DFT results

- K5Co8S10 in P1, triclinic: r2SCAN meta-GGA largest atomic magnetic moment 2.18 Bohr magnetons, saturation magnetic polarisation Js 0.12 T, lowest energy among non-FM spin configurations, referenced to FM -87 meV per magnetic atom
- KNiGa4As2 in R-3m, rhombohedral: DFT (PBEsol) shear modulus G 33 GPa, E-modulus 83 GPa
- monoclinic ZnMoO4: HSE06 hybrid DFT theoretical direct band gap 3.57 eV, theoretical band gap including spin-orbit coupling 3.56 eV [experiment: band gap = 3.22 eV (wolframite)]
- AuSi2Sb3 in Cc, monoclinic: r2SCAN meta-GGA crystal density 6.08 g/cc, energy above the lowest-energy combination of other phases 163 meV/atom, cohesive energy 3.27 eV per atom, electronic DOS g(EF) 0.08 per eV per atom
- Rb2Mg3Te4 in C222: r²SCAN+rVV10 volume per atom 35.2 Å³/atom
- Ba7O6 in P-3m1: r²SCAN+rVV10 volume per atom 23.5 Å³/atom
- YScTe2Se2 in P-1, triclinic, temperature: 600, bands: hse06, carriers: electrons, doping: 19: phonons at Γ and the response to a field (r²SCAN) zero-frequency dielectric constant ε(0) given to AMSET 31.6
- CeMo2O8 in P-3m1, trigonal: AMSET (on r²SCAN's bands) μe in the photodiode 0.0 cm²/(V s), hole mobility in the photodiode 8.0 cm²/(V s)
- MgInMoF6 in Imma, orthorhombic: r²SCAN+U heat of formation -2.92 eV per atom
- KNaRuOsO6 in R-3, rhombohedral: r²SCAN+rVV10 heat of formation -1.44 eV per atom
- PrAuO2 in R-3m, rhombohedral: HSE06 hybrid DFT (remark: 4f levels left out) theoretical direct band gap 3.70 eV
- MgWN2 in P63/mmc: r2SCAN meta-GGA heat of formation -1.08 eV per atom